HSE06 predicts that interstitial Zn in ilmenite-type ZnSnO3 (space group R-3) (remark: further charges may be stable) has a double donor level (1+/2+) above Ev of 3.29 eV, a double donor level (1+/2+) below Ec of 0.07 eV, a donor level (0/1+) above Ev of 3.34 eV and a donor level (0/1+) below Ec of 0.02 eV.
r2SCAN+rVV10 gives the (001) monoclinic La3BiAsO surface (space group P21/m, No. 11) (terminated by Bi over La) an E_vac − EF of 3.43 eV.
r2SCAN with HSE06 band edges predicts that the point defect Bi_Mo in alpha-Bi2Mo3O12 (4e (0.04, 0.61, 0.42), under optimal growth conditions for forming this defect) has an E_form (EF at midgap) of 3.38 eV.
r2SCAN with HSE06 band edges predicts that interstitial F in SrYF5 (space group C2/c) has a donor level (0/1+) above Ev of 1.06 eV, a donor level (0/1+) below Ec of 8.42 eV, an acceptor level (1−/0) above Ev of 2.11 eV and an acceptor level (1−/0) below Ec of 7.38 eV.
r2SCAN on a learned potential's paths predicts that Ca vacancy diffusion in hexagonal CaGaGe (space group P63/mmc, No. 194) (path: the easiest) has a barrier height for migration of 1.79 eV.
r2SCAN predicts that the (102) tetragonal ZnNi(CN)4 surface (space group P42/mcm, No. 132) (terminated by N (out of CN) over C (out of CN) and CN, from the bulk band edges) has a VBM depth below vacuum of 6.73 eV.
r2SCAN+rVV10 with HSE06 band edges gives the point defect Sb_Al in wurtzite AlSb (space group P63mc, No. 186) (remark: further charges may be stable) a double donor level (1+/2+) above Ev of 0.30 eV, a double donor level (1+/2+) below Ec of 1.34 eV, a donor level (0/1+) above Ev of 0.72 eV, a donor level (0/1+) below Ec of 0.92 eV, a transition level (2−/0) above Ev of 1.49 eV and a transition level (2−/0) below Ec of 0.15 eV.
HSE06 gives the point defect V_B in cubic BAs (space group F-43m, No. 216) an acceptor level (1−/0) above Ev of 0.76 eV, an acceptor level (1−/0) below Ec of 1.07 eV, a double acceptor level (2−/1−) above Ev of 1.13 eV, a double acceptor level (2−/1−) below Ec of 0.70 eV, a triple acceptor level (3−/2−) above Ev of 1.55 eV and a triple acceptor level (3−/2−) below Ec of 0.28 eV.
r2SCAN with HSE06 band edges predicts that Au on Ta's site in B-Ta2O5 (space group C2/c) has a number of unpaired electrons (q = +3) of 1, a number of unpaired electrons (q = +2) of 0.00, a number of unpaired electrons (q = +1) of 1, a number of unpaired electrons (q = 0) of 0.00, a number of unpaired electrons (q = -1) of 1 and a number of unpaired electrons (q = -2) of 0.00.
r2SCAN with HSE06 band edges gives the point defect As_Sn in tetragonal Ta2FePtSn2 (space group I-42d, No. 122) (Δμ at the growth limit of lowest defect ΔHf) (remark: further charges may be stable) an E_form (EF at midgap) of 1.04 eV.
HSE06 predicts that the (110) tetragonal Ca5TeSe4 surface (space group I4/m, No. 87) (terminated by CaTe over CaSe, from the bulk band edges) has an electron affinity (EA) of 2.85 eV.
r2SCAN gives the (101) orthorhombic MgNiGe surface (space group Pnma, No. 62) (terminated by Mg2Ge over Ni) a surface energy σ of 1.05 J m-2.